- Fe7Ni5 (space group Cmmm): r²SCAN theoretical density 8.29 g cm⁻³, formation energy with respect to competing phases 55 meV per atom, cohesion energy 4.70 eV/atom, DOS(EF) 0.69 per eV per atom